rock salt strontium monoxide, -1.6% biaxial strain in the (001) plane by LDA => lowest zone-centre optic mode frequency (negative when imaginary) 184.4 cm-1, average high-frequency dielectric constant 3.888, n_avg (long-wavelength limit, mean over directions) 1.972, double refraction (ne − no) -0.006 [experiment: unstrained SrO (NaCl type, Fm-3m): electronic permittivity 3.31; unstrained SrO (rock-salt, Fm-3m): refractive index 1.87 (at 589 nm)]
ZrSeTe (P-3m1) by rVV10 => lowest zone-centre optic mode frequency (negative when imaginary) 24.67 cm-1